First-principles data

| formula | symmetry | theory | formation energy per atom [eV per atom] |
|---|---|---|---|
| Ti3Ta3C4Si2 | P3m1 | SevenNet-0 (machine-learned potential) | -0.78 |